PBE+D3(BJ) predicts that trigonal tellurium (+2% uniaxial strain along [1-100], other dimensions held) has a strain energy of 2.136 meV/atom and a uniaxial stress σ (positive in tension) of 1.019 GPa. rigid-ion Morse (force field) gives theta-aluminium oxide (+0.8% biaxial strain in the (001) plane) a strain energy of 1.228 meV/atom and an average in-plane stress (tensile positive) of 2.769 GPa. PET-OMat-S (machine-learned potential) gives Ir$_2$NiCuAl$_4$ (Cmmm, orthorhombic) (+2.4% uniaxial strain along [010]) a strain energy of 2.008 meV/atom and a uniaxial stress σ (positive in tension) of 2.047 GPa. DFT (LDA) predicts that Hf$_3$S$_4$Se$_2$ (P-3m1, trigonal) (+1.5% biaxial strain in the (0001) plane) has a strain energy of 4.293 meV/atom and an average in-plane stress (tensile positive) of 2.419 GPa. PET-OMAD-S (machine-learned potential) gives gamma-molybdenum monocarbide (+2.25% shear strain between [1-100] and [11-20]) a strain energy of 3.219 meV/atom and a shearing stress of 4.450 GPa. SevenNet-l3i5 (machine-learned potential) gives bcc indium metal (+1% uniaxial strain along [111]) a strain energy of -0.015 meV/atom and a uniaxial stress σ (positive in tension) of -0.015 GPa. EAM (force field) predicts that MoCo (R-3m, rhombohedral) (+1.5% biaxial strain in the (0001) plane) has a strain energy of 4.331 meV/atom and an average in-plane stress (tensile positive) of 3.160 GPa. SevenNet-0 (machine-learned potential) predicts that orthorhombic ZnGeN2 (Pna21) (-1.2% biaxial strain in the (010) plane) has a strain energy of 3.108 meV/atom and an average in-plane stress (tensile positive) of -3.536 GPa. MACE-MPA-0 (machine-learned potential) predicts that Ru$_2$Co$_4$NiPt (P2/m, monoclinic) (+3% biaxial strain in the (010) plane) has a strain energy of 27.23 meV/atom and an average in-plane stress (tensile positive) of 11.06 GPa. DFT (PBE) predicts that half-Heusler yttrium platinum bismuth (-1% uniaxial strain along [111]) has a strain energy of 0.774 meV/atom and a uniaxial stress σ (positive in tension) of -1.028 GPa. DFT (PBEsol) gives half-Heusler TiPtSn (F-43m, cubic) (-1.5% biaxial strain in the (001) plane) a strain energy of 5.855 meV/atom and an average in-plane stress (tensile positive) of -3.151 GPa. DFT (r2SCAN) gives rock-salt AgBr (Fm-3m) (+0.5% biaxial strain in the (111) plane) a strain energy of 0.106 meV/atom and an average in-plane stress (tensile positive) of 0.161 GPa. MACE-MPA-0 (machine-learned potential) gives ZrV4N5 (Immm) (+1.2% uniaxial strain along [100]) a strain energy of 0.943 meV/atom and a uniaxial stress σ (positive in tension) of 2.648 GPa. DFT (PBEsol) gives Ca$_2$WTeO$_8$ (I-4, tetragonal) (-1% biaxial strain in the (100) plane) a strain energy of 0.835 meV/atom and an average in-plane stress (tensile positive) of -0.666 GPa. PET-MAD-S 1.6 (machine-learned potential) gives C (Fd-3m) (+4.5% uniaxial strain along [001], other dimensions held) a strain energy of 35.00 meV/atom and a uniaxial stress σ (positive in tension) of 43.96 GPa. DFT (PBEsol) predicts that ordered HgTe$_{0.25}$Se$_{0.75}$ (P-43m, cubic) (+3% biaxial strain in the (001) plane, other dimensions held) has a strain energy of 15.78 meV/atom and an average in-plane stress (tensile positive) of 2.638 GPa. PET-OMat-S (machine-learned potential) predicts that a nanosheet of NbWS$_2$Se$_2$ (+1% uniaxial strain along a shortest lattice vector, other dimensions held) has a strain energy of 1.119 meV/atom and a uniaxial stress (tension positive) of 1.038 N/m. PET-OMat-S (machine-learned potential) predicts that Cu$_3$PS$_2$Se$_2$ (C2, monoclinic) (+6.75% shear strain between [100] and [010]) has a strain energy of 11.71 meV/atom and a shearing stress of 2.856 GPa. PET-OMat-S+D3(BJ) (machine-learned potential) gives a nanosheet of SnMgO$_2$ (-1.5% uniaxial strain along a shortest lattice vector) a strain energy of 0.981 meV/atom and a uniaxial stress (tension positive) of -0.535 N/m. Stillinger-Weber (force field) predicts that wurtzite zinc telluride (P6$_3$mc, hexagonal) (+1% biaxial strain in the (0001) plane, other dimensions held) has a strain energy of 2.081 meV/atom and an average in-plane stress (tensile positive) of 1.169 GPa. DFT (LDA) gives ordered WS$_{0.25}$Se$_{1.75}$ (Cm, monoclinic) (+3% uniaxial strain along [100], other dimensions held) a strain energy of 3.187 meV/atom and a uniaxial stress σ (positive in tension) of 1.518 GPa. PET-MAD-S 1.6 (machine-learned potential) predicts that tetragonal BaTiO3 (P4mm) (-0.75% biaxial strain in the (100) plane) has a strain energy of 1.020 meV/atom and an average in-plane stress (tensile positive) of -1.736 GPa. PET-OMAD-S (machine-learned potential) gives MgCdZn$_2$S$_4$ (P3m1, trigonal) (-3% uniaxial strain along [0001]) a strain energy of 5.320 meV/atom and a uniaxial stress σ (positive in tension) of -2.631 GPa. PET-MAD-S 1.6 (machine-learned potential) gives Ti2ZrMoC4 (C2/m) (-0.5% biaxial strain in the (001) plane) a strain energy of 0.916 meV/atom and an average in-plane stress (tensile positive) of -2.722 GPa.